Ca2 Cl6 Li1 Na1 (space group R3, rhombohedral), SL with (m, n) = (1, 1) by r²SCAN → formation energy per atom -2.45 eV/atom
NbMo5 (space group C2/m) by r²SCAN → density of electronic states g(E) within roughly 0.4 eV on either side of the Fermi level 0.517 states/eV per atom
Ni2Au (space group P-3m1) by PBEsol → density of electronic states g(E) within roughly 0.4 eV on either side of the Fermi level 1.359 states/eV per atom, spin polarization near EF -62.64 %, maximum local spin moment 0.600 μB
Ir2Sn2SeS (space group Pc), 2 + 2 superlattice by r²SCAN → electron effective mass 1.75 m_e
Cd1 Zr3 (space group Pm-3n, cubic) by r²SCAN → density of electronic states g(E) within roughly 0.4 eV on either side of the Fermi level 0.915 states/eV per atom
As2 Cs3 K2 Rb1 (space group P3m1, trigonal) by PET-OMAD-S (machine-learned potential) → single-crystal elastic constant C44 6.17 GPa, highest Γ-point phonon frequency of the simulation cell 126.2 cm-1, Poisson's ratio (Hill) 0.256, isotropic aggregate VP 2.426 km s⁻¹, aggregate shear-wave velocity VS 1.388 km s⁻¹, Debye temperature derived from elastic moduli 132.6 K
B4 Nb1 Ta1 (space group P6/mmm, hexagonal), SL with (m, n) = (1, 1) by r²SCAN → single-crystal elastic constant C44 223.8 GPa, Poisson's ratio (Hill) 0.220, isotropic aggregate VP 7.834 km s⁻¹, aggregate shear-wave velocity VS 4.696 km s⁻¹, Debye temperature derived from elastic moduli 738.9 K
TiNbAl2 (space group P4/mmm), 3 + 3 superlattice by BEEF-vdW → formation energy per atom -0.37 eV/atom